DFT results

Within HSE06, W on Hf's site next to interstitial H in HfZrO4 (Pc) (polar orthorhombic phase, Hf and Zr in alternate (001) planes, charge -2, spin 1/2, about C1 symmetry, nucleus: W with 1 H at 1.71 Å, 6 O at 2.06 to 2.29 Å and 1 Zr at 2.91 Å, part of the defect and with the most spin) (remark: transition-metal guests' couplings missed their lab check; much of the isotropic part may be the PAW potential's error; the PAW potential made test molecules' isotropic parts too large; the orbital term is left out, and may be large; the isotropic part lacks core polarization; in a test radical the isotropic part was over 25% off the all-electron value) is found to have a ¹⁸³W isotropic hyperfine coupling constant of -137 MHz.